Calculated properties

Q: What does r2SCAN on HSE06 geometries give for the Ga(Si)–Ni(i) pair in diamond cubic elemental silicon (charge 0, spin 1/2, about Cs symmetry, nucleus: Ni with 5 Si at 2.31 to 2.36 Å and 1 Ga at 2.37 Å, part of the defect and with the most spin) (remark: transition-metal guests' couplings missed their lab check; the orbital term is left out, and may be large)?
A: The ⁶¹Ni anisotropic hyperfine coupling (A∥ − A_iso)/2 is 23.6 MHz.